First-principles data

formula; space group; functional; remark; result
TaNS; C2/m, No. 12; DFT (PBEsol); doubtful: it relaxed to a cell whose proportions differ from the given one's by over 8%; "hole mass (harmonic mean over directions) 1.083 m_e; shear modulus (Hill average) 15.84 GPa; Young's modulus (Hill average) 41.43 GPa; Poisson's ratio (Hill average) 0.308; longitudinal speed of sound in a polycrystal 2.918 km/s"
Sr2MgS3; P-3m1; DFT (PBEsol); -; "hole mass (harmonic mean over directions) 0.488 m_e; shear modulus (Hill average) 33.60 GPa; Young's modulus (Hill average) 84.83 GPa; elastic constant C11 97.15 GPa; elastic constant C12 40.09 GPa"